r²SCAN predicts that an O atom (bonded to 1 In, 1 Ga and 1 Zn; 3.65 Å from the defect) at interstitial H (charge -1; as H on metal; nearest metals Ga at 1.7 Å, Zn at 1.7 Å, Zn at 2.8 Å, Ga at 3.1 Å and Zn at 3.2 Å) in am-InGaZnO4 (remark: not checked against measurements; a learned potential made the glass; usually not the lowest form at this charge; without the cell's charged background, about 0.2 eV higher per unit of positive charge; with the core hole its sign may differ) has an initial-state O 1s binding-energy shift (relative to its element's mean in the defect-free film) of -0.41 eV and an initial-state O 1s binding-energy shift (relative to the same atom without the defect) of 0.02 eV.